Calculated properties

When a sheet of NaTaOCl4 [C2/m] (1 layer) is calculated with r2SCAN+rVV10, the calculated band gap is 3.30 eV.
We ran HISS on FrRuF6 [R-3m] and found that its calculated band gap is 4.99 eV.
We ran r2SCAN meta-GGA on a (100) slab of Ag₂SnSTe₂ [No. 36] (film 6.6 angstroms in thickness) and found that its calculated band gap is 1.17 eV.
When Zn₂HgBiI₃ [No. 6] is calculated with QSGW, the calculated band gap is 1.67 eV.
We ran HSEsol on α2-Ti₃Al and found that its calculated band gap is 0.00 eV. Experimentally, it has a band gap of 0 eV (metallic, no gap).
We ran HSE06 hybrid DFT on a (110) slab of LaCoPdSb₂ [No. 129] (film 9.0 angstroms in thickness) and found that its calculated band gap is 0.00 eV.
We ran HSE06 hybrid DFT on AuCuIn₂Te₄ [No. 42] and found that its calculated band gap is 0.42 eV.
When the (110) surface of AuAgIn [I4mm] (12.6 Å film) is calculated with HSE06 hybrid DFT, the calculated band gap is 0.00 eV.
We ran HLE17 on a (010) slab of Mg₂Rh₃Si [No. 65] (film 12.7 angstroms in thickness) and found that its calculated band gap is 0.00 eV.
We ran DFT (PBEsol) on a (010) slab of roterbärite (CuPdBiSe₃) (film 11.9 angstroms in thickness) (remark: doubtful: the gap is so narrow that the bands may be crossed or inverted) and found that its calculated band gap is 0.12 eV.
We ran GW (G₀W₀@r2SCAN) on K₂AuBr₅ [No. 107] and found that its calculated band gap is 1.98 eV.
We ran r2SCAN+D3(BJ) on a freestanding sheet of ordered W₀.₅Mo₀.₅S₁.₅Se₀.₅ [No. 26] (3L) and found that its calculated band gap is 0.80 eV.
We ran r2SCAN+rVV10 on MgNiO3 [Pnma] and found that its calculated band gap is 0.26 eV.
We ran HSE06 hybrid DFT on a (110) slab of Cs₂TcBr₆ [No. 225] (film 3.7 angstroms in thickness) and found that its calculated band gap is 0.00 eV.
When a (100) slab of SrAu₄ZnIn [No. 119] (film 10.6 angstroms in thickness) is calculated with DFT (PBEsol), the calculated band gap is 0.00 eV.
We ran rMS-RPBEl on a (100) slab of TiRhCu₂ [No. 139] (film 5.3 angstroms in thickness) and found that its calculated band gap is 0.00 eV.
We ran TM on a (101̄0) thin film of Zr₈NO₂ (~12 Å thick, indexed on the ordered crystal's axes, outermost O replaced by Se) and found that its calculated band gap is 0.00 eV.
When a (010) slab of Pb₃SSe₂ [No. 11] (film 8.5 angstroms in thickness) is calculated with HSE06 hybrid DFT, the calculated band gap is 1.83 eV.
When a (100) slab of HfO₂ [No. 12] (film 10.3 angstroms in thickness) is calculated with HSE06 hybrid DFT, the calculated band gap is 5.66 eV. Measurements on HfO2 (phase not stated) find a band gap of 6.0 eV (gate dielectric).
We ran DFT-LDA on MgZnAl4O8 [Amm2] and found that its calculated band gap is 4.14 eV.
When a (010) slab of Ag₂AsSe₃ [No. 44] (film 6.0 angstroms in thickness) is calculated with r2SCAN+D4, the calculated band gap is 0.00 eV.
When a (100) slab of Sc₃AuO₆ [No. 2] (film 12.7 angstroms in thickness) is calculated with r2SCAN meta-GGA, the calculated band gap is 2.32 eV.
We ran HSE06 hybrid DFT on Cd₈O₂Se₅S [No. 1] and found that its calculated band gap is 1.29 eV.
When a (010) slab of Cs₂GeSeTe [No. 11] (film 4.4 angstroms in thickness) is calculated with HSE06 hybrid DFT, the calculated band gap is 1.68 eV.